At the PBE0-D3(BJ)/SMD//B3LYP-D4 level, HCl attack on a Si(OH)₃-OSiH₃ cluster representing SiO₂ with Si–O bond rupture in aqueous medium (3 additional explicit water molecules, 1 M preassociated etchant, direct pathway without an adduct, not the lowest pathway found) (remark: this method missed its lab check) shows an overall free-energy barrier ΔG‡ (25 °C, largest climb from the reactants or any earlier minimum) of 97.2 kJ/mol.
According to r2SCAN-D4/SMD//B3LYP-D4, H₃PO₄ attack on a ZrF₃-OZr(OH)₃ cluster representing ZrO₂ with Zr–O bond rupture in aqueous medium (3 additional explicit water molecules, 1 M etchant, alternative to the lowest pathway found, incoming group binds to the metal first) (remark: this method missed its lab check; the metal has fewer neighbors than in many solids, so may react far more easily than its film; the metal may hold too few waters; ωB97M-V's barriers on metals are below measured ones; forms with a further bridge, which can be much lower, were left out) has an overall free-energy barrier ΔG‡ (25 °C, largest climb from the reactants or any earlier minimum) of 60.0 kJ/mol.
According to ωB97M-V/SMD//B3LYP-D4, aqueous Si–Si hydrolysis of the silicon model cluster Si(SiH₃)(OH)₂–SiH₃ (extra explicit H2O: 3, medium: pure water, path: associative, not the lowest found) (remark: this method missed its lab check) has an overall free-energy barrier ΔG‡ (25 °C, largest climb from the reactants or any earlier minimum) of 95.9 kJ/mol.
According to LC-ωPBE-D3(BJ)/SMD//B3LYP-D4, the aqueous cleavage of the Ge-Sn bond of GeH2(OH)-SnH3 (a cluster model of GeSn) by water (3 further explicit waters, in pure water, an alternative to the lowest path found, direct path with no adduct) (remark: this method missed its lab check) has an overall free-energy barrier ΔG‡ (25 °C, largest climb from the reactants or any earlier minimum) of 131.0 kJ/mol.
According to r2SCAN-D4/SMD//B3LYP-D4, H₃PO₄ attack on a Sc(OH)₂(H₂O)-NHSc(OH)₂(H₂O) cluster representing ScN with Sc–N bond rupture in aqueous medium (3 additional explicit H₂O, etchant at 1 mol L⁻¹, path starting with binding of the new group at the metal center) (remark: this method missed its lab check; rough, as its top isn't a saddle; the metal has fewer neighbors than in many solids, so may react far more easily than its film; the metal may hold too few waters; ωB97M-V's barriers on metals are below measured ones; forms with a further bridge, which can be much lower, were left out) has an overall free-energy barrier ΔG‡ (25 °C, largest climb from the reactants or any earlier minimum) of 53.7 kJ/mol and a base-10 logarithm of the per-bond Eyring rate in s⁻¹ at 25 °C and an etchant concentration of 1 mol L⁻¹ of 3.4.
At the r2SCAN-D4/SMD//B3LYP-D4 level, the aqueous cleavage of the Si-N bond of SiF3-N(SiH3)2 (a cluster model of silicon nitride) by HF2⁻ (3 further explicit waters, etchant at 1 mol/L, associative path) (remark: this method missed its lab check; ωB97M-V's Si-N barriers are far below those from measured etch rates) shows an overall free-energy barrier ΔG‡ (25 °C, largest climb from the reactants or any earlier minimum) of 25.4 kJ/mol and a base-10 logarithm of the per-bond Eyring rate in s⁻¹ at 25 °C and an etchant concentration of 1 mol L⁻¹ of 8.4.
According to ωB97M-V/SMD//B3LYP-D4, the aqueous cleavage of the Si-O bond of SiF3-OSi(CH3)3 (a cluster model of a silylated oxide or low-k film) by acid hydrolysis with H3O⁺ (plus 3 explicit H2O, etchant conc. 1 M, proceeding associatively) (remark: this method missed its lab check) has an overall free-energy barrier ΔG‡ (25 °C, largest climb from the reactants or any earlier minimum) of 75.6 kJ/mol, a base-10 logarithm of the per-bond Eyring rate in s⁻¹ at 25 °C and an etchant concentration of 1 mol L⁻¹ of -0.5 and a dilute-limit log k at 25 °C (k = second-order Eyring rate constant per bond in M⁻¹ s⁻¹) of -0.5.
According to ωB97M-V/SMD//B3LYP-D4, Si(CH₃)(OH)₂–OSi(OH)₃ + H₃PO₄ (aqueous Si–O cleavage, low-k organosilicate cluster model) (plus 3 explicit H2O, etchant conc. 1 M, proceeding associatively) (remark: this method missed its lab check) has an overall free-energy barrier ΔG‡ (25 °C, largest climb from the reactants or any earlier minimum) of 85.0 kJ/mol, a base-10 logarithm of the per-bond Eyring rate in s⁻¹ at 25 °C and an etchant concentration of 1 mol L⁻¹ of -2.1 and a dilute-limit log k at 25 °C (k = second-order Eyring rate constant per bond in M⁻¹ s⁻¹) of -2.1.
According to LC-ωPBE-D3(BJ)/SMD//B3LYP-D4, the aqueous cleavage of the Hf-O bond of Hf(OH)3-OZr(OH)3 (a cluster model of doped or mixed HfO2) by H2O2 (keeping its O-O bond) (3 additional explicit water molecules, 1 M etchant, alternative to the lowest pathway found, incoming group binds to the metal first) (remark: this method missed its lab check; the metal has fewer neighbors than in many solids, so may react far more easily than its film; the metal may hold too few waters; ωB97M-V's barriers on metals are below measured ones; forms with a further bridge, which can be much lower, were left out) has an overall free-energy barrier ΔG‡ (25 °C, largest climb from the reactants or any earlier minimum) of 71.4 kJ/mol.
At the PBE0-D3(BJ)/SMD//B3LYP-D4 level, the aqueous cleavage of the Si-Ge bond of Si(OSiH3)3-GeH3 (a cluster model of SiGe under its native oxide) by water (direct reaction in pure water with no adduct, 3 more waters included explicitly, alternative to the lowest route found) (remark: this method missed its lab check; ωB97M-V's barriers for Ge and SiGe are far above those from measured etch rates) shows an overall free-energy barrier ΔG‡ (25 °C, largest climb from the reactants or any earlier minimum) of 98.0 kJ/mol.
At the LC-ωPBE-D3(BJ)/SMD//B3LYP-D4 level, Si(OH)₂F–CH₃ + HF (aqueous Si–C cleavage, low-k organosilicate cluster model) (plus 3 explicit H2O, etchant conc. 1 M, proceeding associatively) (remark: this method missed its lab check) shows an overall free-energy barrier ΔG‡ (25 °C, largest climb from the reactants or any earlier minimum) of 152.0 kJ/mol and a base-10 logarithm of the per-bond Eyring rate in s⁻¹ at 25 °C and an etchant concentration of 1 mol L⁻¹ of -13.8.
According to ωB97M-V/SMD//B3LYP-D4, the aqueous cleavage of the Si-Si bond of SiH-Si at a corner of a ten-atom cage cut from silicon and capped with H, as on a (111) face (a cluster model of silicon) by HF (1 M etchant, 3 more waters treated explicitly, direct channel with no intermediate adduct, distinct from the lowest-lying path found) (remark: this method missed its lab check) has an overall free-energy barrier ΔG‡ (25 °C, largest climb from the reactants or any earlier minimum) of 131.3 kJ/mol.